- tetragonal MnIr(110)/tetragonal NbP(001) interface: r2SCAN+rVV10 (remark: the work of separation and contact potential missed their lab checks) work of separation W_sep 3.68 J m-2, work function difference (MnIr minus NbP) 0.26 eV
- lithium niobate-type LiTaO3(11−20)–Ru(0001) interface: r2SCAN+rVV10 (remark: this method failed a lab check: a work of adhesion's change between two substrates) work of separation W_sep 1.54 J m-2, work of adhesion Wad (at most 2γ_metal) 1.54 J m-2, wetting angle 121 degrees
- Fm-3m HfN(100) on Ia-3 In2O3(100): r2SCAN+rVV10 (remark: this method failed a lab check: work of separation) work of separation W_sep 1.85 J m-2
- tetragonal LaOCl(001)/hexagonal CaAgP(10-10) interface: r2SCAN+rVV10 work of separation W_sep 0.66 J m-2, shortest nearest-neighbour distance across the interface 2.72 angstrom, interface dipole 0.19 eV
- R3m NiS(11-20) on I-42d MgGeAs2(110): r2SCAN+rVV10 (remark: this method failed a lab check: work of separation) work of separation W_sep 1.27 J m-2
- γ′-Cu3Al(100)/cubic BN(111)B interface: r2SCAN+rVV10 (remark: this method failed a lab check: work of separation) work of separation W_sep 2.51 J m-2
- cubic Cu3NbS4(110)/cubic La2Hf2O7(110) interface: r2SCAN+rVV10 work of separation W_sep 0.51 J m-2, interface dipole 3.10 eV
- Cr(110) on LiAlO2(100) (γ-LiAlO2 structure): r2SCAN+rVV10 (remark: this method failed a lab check: a work of adhesion's change between two substrates) work of separation W_sep 1.21 J m-2, work of adhesion Wad (at most 2γ_metal) 1.21 J m-2, wetting angle 128 degrees
- cubic HfO2(110)/cubic C(110) interface: r2SCAN+rVV10 work of separation W_sep 1.37 J m-2, interface dipole -3.08 eV
- F-43m GaP(100) on P-4m2 Ga2AsP(001) [zincblende (100)], fit 4: r2SCAN+rVV10 ideal work of separation 2.61 J m-2, interface dipole 0.10 eV
- rock salt-type HfC(110)–Hf(0001) interface: r2SCAN+rVV10 work of separation W_sep 4.72 J m-2, work of adhesion Wad (at most 2γ_metal) 4.33 J m-2, wetting angle 0 degrees
- P63/mmc MoS2(0001) on R3c BiAlO3(11-20): r2SCAN+rVV10 work of separation W_sep 0.28 J m-2, shortest nearest-neighbour distance across the interface 3.26 angstrom, interface dipole 0.06 eV